DFT results

formula  symmetry  functional  mean Bader charge (Al) [e]  mean Bader charge (Sb) [e]
AlMg14Sb  P-6m2, No. 187  r2SCAN meta-GGA  -3.41  -2.72